Calculations on Li7TaO6 (space group R3) (+2.25% shear strain between [0001] and [11-20]) with LDA yield a ΔE vs. the undeformed cell of 1.174 meV per atom and a tangential stress of 1.914 GPa.

Calculations on K$_2$SeSnTe (space group #11) (uniaxial strain ∥ [010]: +1.5%) with PBEsol yield a ΔE vs. the undeformed cell of 0.795 meV per atom and a tension-positive uniaxial stress of 0.492 GPa.